Calculated properties

With PBEsol, we obtain for migration of Pd atoms through the bulk iridium lattice (remark: the same calculation in r2SCAN missed its lab check) a diffusion barrier of the Pd_IrV_Ir pair of 2.74 eV.
Calculations on the band of the antisymmetric C-H stretch of CH3 bonded to N (the higher in wavenumber of 2 such; 2 modes per cell) at the reacting site before the step O-Hf(C5H5)(NMe2)(OH)* + H2O → O-Hf(C5H5)(OH)2* + HNMe2 (earlier: HfCp(NMe2)3 binds at O-H and loses NMe2 as HNMe2, then H2O replaces the grafted group's NMe2 with OH, releasing HNMe2) on OH-terminated α-cristobalite SiO$_2$(101) with 4.9 single Si-OH groups per nm² (cell area 1.6 nm²) with r2SCAN+rVV10 (remark: such values missed their lab check in r2SCAN+rVV10) yield an intensity-weighted mean harmonic frequency of 3088 1/cm, a Morse-corrected vibrational frequency of 2956 1/cm and a harmonic frequency of the deuterated isotopologue (D replacing H) of 2285 1/cm.
With RPBE//r2SCAN+rVV10, we obtain for the ligand transfer F* + Si(CH3)3(NMe2) → NMe2* + SiF(CH3)3, which hands NMe2 to a top Al atom (originally bonded to 2 O and 2 F) on am-Al$_2$O$_3$ with 7.2 F per nm² of surface (1.11 nm² surface cell) (remark: r2SCAN+rVV10 missed its lab check on barriers; a higher saddle may lie on the way; one patch of a glass that a learned potential made; the surface is metastable, as it has a lower form) a barrier height measured from the adsorbed state of 1.02 eV, a transition state energy with respect to the separated reactants of 0.93 eV, a reverse barrier from the adsorbed products of 0.39 eV and an overall activation barrier including product desorption (maximum energy increase from any state to a subsequent one) of 1.02 eV.
With r2SCAN molecular dynamics, we obtain for a recoiling Te atom in Sb2Te3 (tetradymite structure, bonded to 3 Sb, 140-atom cell at 0 K, at r2SCAN+rVV10's lattice, kicked along [-0.48 1 -0.52 -0.01], 46° from pointing at a bonded neighbour, on a line that passes 0.2 Å from the Te atom 4.3 Å ahead) (remark: not checked against measurements) a stored energy of the relaxed damage for a recoil energy of 14.3 eV of 3.42 eV.
Calculations on a Zn atom (bonded to 5 O; to 4 O without the defect; 3.94 Å from the defect) at interstitial H (charge -1; as a hydroxyl; nearest metals Zn at 2.3 Å, Zn at 2.3 Å, Zn at 2.6 Å, In at 2.6 Å and In at 2.6 Å) in amorphous In-Zn mixed oxide with a molar In-to-Zn ratio of 1:5 with HSE06 on r2SCAN geometries (remark: such values missed their lab check; a learned potential made the glass; metals trap two of the electrons, and in HSE06 such forms are almost never as stable as charge +1) yield an electric quadrupole interaction constant C_Q(⁶⁷Zn) of 24.5 MHz.
With rev-vdW-DF2//r2SCAN+rVV10, we obtain for the reaction N-H* + CoCp(CO)2 → N-Co(CO)2* + CpH (first ligand exchange) on β-Si$_3$N$_4$(0001) with mixed NH$_2$ (6.0 per nm²) and NH (6.0 per nm²) termination (1.50 nm² surface cell) (remark: r2SCAN+rVV10 missed its lab check on barriers; the path ends above the lowest product, and the step's own rise may be far lower) an effective energy barrier including the desorption step (largest climb from any state to any later state) of 2.05 eV.
Calculations on an I atom (in I3Ti; bonded to Ti, and to Zr of the surface) of reacted TiI4 (split into I3Ti (on O and Zr) and I (on Zr)) on bare monoclinic ZrO2(-111) (coverage 0.75 per nm²) with r2SCAN ΔSCF on r2SCAN+rVV10 geometries (remark: not checked against measurements; other products may be lower) yield a core-level I 3d5/2 binding-energy shift (relative to I bonded to Ti in gaseous titanium tetraiodide) of -1.60 eV, an initial-state part of the I 3d5/2 shift (relative to I bonded to Ti in gaseous titanium tetraiodide) of -0.60 eV and a final-state (screening) part of the I 3d5/2 shift (relative to I bonded to Ti in gaseous titanium tetraiodide) of -1.00 eV.
With PBEsol on r2SCAN geometries, we obtain for vacancy-mediated Sn diffusion in rhodium aluminide (Pm$\bar{3}$m) (Al-site species + V_Al pair, chemical-potential range cut off by elemental precipitation or spontaneous vacancies, stability against other compounds not imposed) (remark: the same calculation in r2SCAN missed its lab check; diffusion in real samples may be far faster) an activation energy for diffusion including vacancy formation in the rhodium-rich limit of 1.89 eV and an activation energy for diffusion including vacancy formation in the aluminum-rich limit of 3.82 eV.
With rev-vdW-DF2, we obtain for Co_2/TiO$_2$(110) (rutile, clean surface) (lowest total energy among the structures sampled, no cluster-surface reaction) (remark: the same calculation in r2SCAN+rVV10 missed its lab check; an atom lies within the surface; the lowest form lies wholly beneath the top layer; depends on the slab's thickness) a binding energy per atom relative to isolated adatoms (positive = bound) of -0.12 eV, an energy to remove one atom from the cluster as an isolated adatom of -0.24 eV, an E/atom above the bulk metal of 2.00 eV and an E$_{bind}$ per atom, free-atom reference (positive = stable) of 3.18 eV.
Calculations on one H2O molecule in amorphous MgAl2O4 (at one cell's lowest site, centred 1.85 Å from the nearest atom of the undisturbed glass, closest contact H to O 1.48 Å) with PBE0-D3(BJ) on r2SCAN+rVV10 geometries (remark: not checked against measurements; a learned potential made the glass; bonds of the glass change; for the intact gas, which may also react with the glass) yield a solution energy E$_{sol}$ (gas-phase reference, negative = bound) of -0.28 eV.
With r2SCAN, we obtain for m-HfO$_2$ in P21/c with S replacing anions on 3.12% of anion sites (Hf$_{32}$O$_{62}$S$_2$ supercell, zero stress) (remark: not checked against measurements) an energy relative to the polar orthorhombic Pca2_1 phase of -64.2 meV per formula unit.
Calculations on interstitial Ni in wurtzite GaN (P63mc) (charge 0) with r2SCAN (remark: such values missed their lab check, which had only other elements) yield a Ga 2p initial-state CLS (binding-energy scale, perfect-crystal reference) of one atom at a distance of 2.1 Å from the defect centre of 0.38 eV, an initial-state Ga 2p core-level binding-energy shift relative to the perfect crystal (single atom 2.3 Å from the defect center, lower value of the 2 inequivalent sites at that distance) of -0.03 eV, an initial-state Ga 2p core-level shift (CLS, binding-energy scale) from pristine bulk for one atom in the shell 2.3 Å from the defect center, higher in value of the shell's 2 site classes of 0.08 eV, an initial-state Ga 2p core-level binding-energy shift relative to the perfect crystal (single atom 2.5 Å from the defect center, lower value of the 2 inequivalent sites at that distance) of -0.12 eV, an initial-state Ga 2p core-level shift (CLS, binding-energy scale) from pristine bulk for one atom in the shell 2.5 Å from the defect center, higher in value of the shell's 2 site classes of -0.03 eV and a Ga 2p initial-state CLS (binding-energy scale, perfect-crystal reference) of one atom at a distance of 2.8 Å from the defect centre of -0.02 eV.
Calculations on the aqueous cleavage of the Ga-O bond of GaF2(H2O)-OGa(OH)2(H2O) (a cluster model of Ga2O3) by F⁻ (3 further explicit waters, etchant at 1 mol/L, a path on which the metal first binds the new group) with ωB97M-V/SMD//B3LYP-D4 (remark: this method missed its lab check; the change with temperature is unreliable; the metal has fewer neighbors than in many solids, so may react far more easily than its film; the metal may hold too few waters; ωB97M-V's barriers on metals are below measured ones; forms with a further bridge, which can be much lower, were left out) yield a ΔG‡(80 °C, largest rise from reactants or any earlier minimum) of 42.9 kJ mol⁻¹ and a log10 of the Eyring rate constant per bond (s⁻¹) at 80 °C and 1 M etchant of 6.5.
Calculations on the band of the Hf-N stretch of N bonded to two C and Hf (mixed with the rock of CH3 bonded to C; rock of CH3 bonded to N; the higher in wavenumber of 2 such; 2 modes per cell) at the reacting site after the step N-H* + Hf(NEtMe)4 → N-Hf(NEtMe)3* + HNEtMe on Si(100)-(2×1), with one NH2 and one H on each dimer, and every NH2 on the same side of the row (1.2 nm² cell) with r2SCAN+rVV10 (remark: not checked against measurements; the product may have lower forms) yield an out-of-plane IR intensity per cell of 3.5 km/mol.
With BEEF-vdW on rev-vdW-DF2 geometries, we obtain for an ordered monolayer of the phosphonic acid C12H27O3P (R-PO(OH)2 → RPO3H* + ½ H2, R = dodecyl) on clean Pd(111) (coverage 5.09 molecules nm⁻², 1 per surface cell) (remark: not checked against measurements; r2SCAN+rVV10's magnetism here may be an artefact) an average reaction energy per adsorbate (uncoated surface and gas as reference, negative = favourable) of -0.77 eV and a substrate workfunction (WF) before SAM deposition of 5.48 eV.
Calculations on the reaction Zr(C2H5)Br3* → Zr(C2H4)Br3* + H* on Al-terminated D023-ZrAl3(110) with harmonic transition-state theory on rev-vdW-DF2 (remark: this method missed its lab check on barriers; the barrier may be too low, as DFT didn't follow the whole path) yield a log10 k$_{fwd}$ (s⁻¹) at 200 °C of 6.5, a log10 k$_{fwd}$ (s⁻¹) at 300 °C of 7.7, a log10 k$_{fwd}$ (s⁻¹) at 400 °C of 8.5 and a log₁₀(k_−1/s⁻¹), reverse step, per site with θ = 1 for each reacting adsorbate, T = 300 °C of 6.6.
With transition-state theory on PBEsol with r2SCAN+rVV10's prefactor, we obtain for a single Ru adatom on the Cu(111) surface alloy with 25 at.% Pb in the outermost layer (remark: not checked against measurements; the adatom is metastable, as it's lower once it enters or rearranges the surface; functionals disagree on its spin; the added element's arrangement is assumed; the prefactor is assumed, and may be tenfold off) a rate per path of the adatom exchange mechanism with a surface-layer atom at 25 °C of 1.6e-08 s⁻¹, a rate per path of the adatom exchange mechanism with a surface-layer atom at 100 °C of 0.00019 s⁻¹, a rate per path of the adatom exchange mechanism with a surface-layer atom at 250 °C of 8.0 s⁻¹ and a rate per path of the adatom exchange mechanism with a surface-layer atom at 400 °C of 3000 s⁻¹.
With r2SCAN on HSE06 geometries, we obtain for a Ni substitutional on Al in w-aluminum nitride (charge +1, spin 1, about C3v symmetry, nucleus: N with 4 Al at 1.88 to 1.90 Å, 4.78 Å from the atom with the most spin, mean of 6 alike) (remark: may be spin-contaminated) a ¹⁴N quadrupole coupling constant e²qQ/h of 0.09 MHz and an integrated spin magnetization in the atom's Voronoi volume of 0.014 electrons.
Calculations on gaseous SnCl2(thf) (name: dichloro(tetrahydrofuran)tin) with G0W0@ωB97X-D3(BJ)//ωB97X-D3(BJ) (remark: not checked against measurements) yield an ionisation energy of occupied level 20, counted from the highest, degenerate levels grouped of 24.5 eV, an ionisation energy of occupied level 21, counted from the highest, degenerate levels grouped of 25.8 eV and an ionisation energy of occupied level 22, counted from the highest, degenerate levels grouped of 32.9 eV.
With PBEsol on r2SCAN geometries, we obtain for an additional iridium atom in the amorphous Na$_2$Si$_2$O$_5$ matrix (total charge +3, E$_F$ halfway between the band edges, sample mean over cells with the metal at each cell's lowest-energy site) (remark: not checked against measurements; a learned potential made the glass) an E$_{sol}$ (ref. bulk Ir) of 5.31 eV and a formation energy with μ_Ir set to the energy of an isolated Ir atom of -3.07 eV.
With r2SCAN, we obtain for diffusion of the pair of substitutional Cu and a vacancy on Ni sites along the Σ9 (221)[1-10] symmetric tilt grain boundary in CsCl-type NiAl (remark: not checked against measurements; a lower path may exist) a migration energy barrier in the [1$\bar{1}$0] direction of 2.19 eV.
With HSE06, we obtain for the V_Ga-H complex near the interface of Al$_2$O$_3$ on GaN(0001) (distance from interface 1 0.8 Å, within GaN, (0001) Ga-face in contact with Al$_2$O$_3$) (remark: one site in one model; a broken-symmetry spin state) a total spin magnetisation in charge state 0 of 0.00 μB, a shortest bond length of the H atom, to N, charge state 0 of 1.021 Å, an atomic charge of H in the intrinsic atomic orbital basis, charge state 0 of 0.31 e and a maximum Hirshfeld spin moment on a single atom (N), charge state 0 of -0.77 μB.
With r2SCAN, we obtain for platinum silicide (Pnma) (MnP structure with b < a < c, sheared on the (010) plane in the [100] direction, remaining stresses relaxed to zero) (remark: in r2SCAN the structure is unstable, or nearly so, even before it's strained) a volume strain ε$_V$ under 1.4% applied shear strain of 0.0 %, a volume strain ε$_V$ under 3.5% applied shear strain of 0.1 %, a volume strain ε$_V$ under 7% applied shear strain of 0.4 %, a volume strain ε$_V$ under 10.5% applied shear strain of 0.9 %, a volume strain ε$_V$ under 14% applied shear strain of 1.5 % and a volume strain ε$_V$ under 17.5% applied shear strain of 2.1 %.
Calculations on an O atom (bonded to 1 In and 2 Ga; 3.16 Å from the defect) at an O vacancy holding one H (charge -1; as H on metal; the missing O was bonded to 3 In and 1 Ga; nearest metals In at 1.6 Å, Ga at 1.7 Å, In at 2.4 Å, In at 2.4 Å and Ga at 3.6 Å) in amorphous In-Ga mixed oxide with a molar In-to-Ga ratio of 1:1 with LAK on r2SCAN geometries (remark: such values missed their lab check; a learned potential made the glass; metals trap two of the electrons, and in HSE06 such forms are almost never as stable as charge +1) yield an oxygen-17 quadrupolar coupling C_Q of 5.53 MHz.